Computed values

a-SiO2 (4.1 OH/nm²), reaction O-H* + (O)2Ta(NMe2)3* → (O)3Ta(NMe2)2* + HNMe2 (later ligand exchange; following O-H* + Ta(NMe2)5 → O-Ta(NMe2)4* + HNMe2 and then O-H* + O-Ta(NMe2)4* → (O)2Ta(NMe2)3* + HNMe2; the grafted Ta is bonded to two O of the surface), 1.45 nm² surface cell by transition-state theory on rev-vdW-DF2//r2SCAN+rVV10 (remark: r2SCAN+rVV10 missed its lab check on barriers; a higher saddle may lie on the way; one patch of a glass that a learned potential made) => base-10 logarithm of the rate constant in s⁻¹ for crossing the activation barrier at 100 °C 6.0, base-10 logarithm of the rate constant in s⁻¹ for crossing the activation barrier at 200 °C 7.4, base-10 logarithm of the rate constant in s⁻¹ for crossing the activation barrier at 300 °C 8.3, base-10 logarithm of the rate constant in s⁻¹ for crossing the activation barrier at 400 °C 9.0